Simulation summary

hybrid DFT (HSE06) gives a (100) film of Y2GaSi2 (about 8 Å thick (on the ordered crystal's own axes)) a theoretical band gap of 0.00 eV.

BEEF-vdW predicts that La8Ge3Se5 [R-3m] has a theoretical band gap of 0.00 eV.

hybrid DFT (HSE06) gives the (11-20) surface of Y2SnC [R-3m] (5.4 Å film) a theoretical band gap of 0.00 eV.

HSE06+D3(BJ) gives a sheet of Nb2CSe2 [P-3m1] (2 layers) a theoretical band gap of 0.00 eV.